DFT results

- Si-Si scission by OH⁻(aq) (Si model cluster: SiF₃-SiH₂F), 3 additional explicit water molecules, 1 M etchant, associative mechanism: ωB97M-V/C-PCM//B3LYP-D4 (remark: this method missed its lab check) Gibbs energy of the first intermediate relative to the separated reactants (adduct, 25 °C) -94.7 kJ/mol, Gibbs energy of the second transition state relative to the separated reactants (Si-Si breaks, 25 °C) -19.2 kJ/mol, Gibbs energy of the second intermediate relative to the separated reactants (with the bond broken and a new group on the center, 25 °C) -34.3 kJ/mol, Gibbs energy of the third transition state relative to the separated reactants (2 H transfers, 25 °C) -29.4 kJ/mol, Gibbs energy of the product complex relative to the separated reactants (25 °C) -209.6 kJ/mol
- aqueous-phase attack of the OH⁻ ion that cleaves the Si–N bond of SiF₃-N(SiH₃)₂ (a cluster representing silicon nitride), 4 additional explicit water molecules, 1 M etchant, associative mechanism: LC-ωPBE-D3(BJ)/SMD//B3LYP-D4 (remark: this method missed its lab check; a structure keeps a stray imaginary mode) Gibbs energy of the first intermediate relative to the separated reactants (adduct, 25 °C) -3.5 kJ/mol
- the aqueous oxidation of the Si-Sn bond of SiF3-SnH3 (a cluster model of SiGeSn) by H2O2, 3 further explicit waters, etchant at 1 mol/L, multistep oxidation: ωB97M-V/SMD//B3LYP-D4 (remark: this method missed its lab check) Gibbs energy of the first intermediate relative to the separated reactants (adduct, 25 °C) 29.0 kJ/mol, Gibbs energy of the second transition state relative to the separated reactants (Si-O forms, 25 °C) 58.2 kJ/mol, Gibbs energy of the second intermediate relative to the separated reactants (adduct, 25 °C) 53.6 kJ/mol, Gibbs energy of the third transition state relative to the separated reactants (Sn-O forms, Si-Sn breaks, O-O breaks and H transfer, 25 °C) 65.4 kJ/mol
- acid attack by H₃O⁺ on the phosphosilicate glass (PSG) model cluster SiF₃-OPO(OH)₂ in water with hydrolysis of the Si–O bond, 3 additional explicit water molecules, 1 M etchant, associative mechanism: PBE0-D3(BJ)/SMD//B3LYP-D4 (remark: this method missed its lab check; probably too high, as the hydronium must stay beside the bond) Gibbs energy of the first intermediate relative to the separated reactants (adduct, 25 °C) 4.7 kJ/mol
- Ge–O bond cleavage in Ge(OH)₂F-OSiH₃ (a cluster model of SiGe oxide) by aqueous OH⁻, 3 additional explicit water molecules, 1 M etchant, associative mechanism: r2SCAN-D4/SMD//B3LYP-D4 (remark: this method missed its lab check) Gibbs energy of the first intermediate relative to the separated reactants (adduct, 25 °C) -15.7 kJ/mol, Gibbs energy of the second transition state relative to the separated reactants (H transfer, 25 °C) -12.5 kJ/mol, Gibbs energy of the second intermediate relative to the separated reactants (adduct, 25 °C) -13.0 kJ/mol, Gibbs energy of the third intermediate relative to the separated reactants (adduct, 25 °C) -67.1 kJ/mol, Gibbs energy of the fourth transition state relative to the separated reactants (Ge-O breaks, 25 °C) -21.8 kJ/mol